Calculated properties

With r2SCAN meta-GGA, we obtain for a C_i× center in Ca4Au5Si3 [Cm] (36-atom supercell) a DOS within ~0.4 eV of E_F of 0.325 states/eV per atom.

Calculations on VO2 [C2/m] with GAM yield a DOS within ~0.4 eV of E_F of 0.512 states/eV per atom, a spin polarisation of the electronic states near the Fermi level of 99.40 % and a maximum site-projected spin moment of 1.534 μB.